{"formula": "H-terminated Si(111) (one H per surface Si atom)", "case": "etch step (*Si)SiI3 + HI(g) → *SiH + SiI4(g) (HI breaking the last Si-Si back bond), computational cell spanning 1.15 nm² in the surface plane", "xc": "r2SCAN+rVV10", "dipole moment change Δμz per cell (z pointing out of the surface, after minus before the step, any volatile product removed) [e Å]": 0.14}